Computed values

SSeW, freestanding sheet / r2SCAN meta-GGA (remark: doubtful: it includes the strain energy of another functional's geometry) / enthalpy of formation: -0.73 eV/atom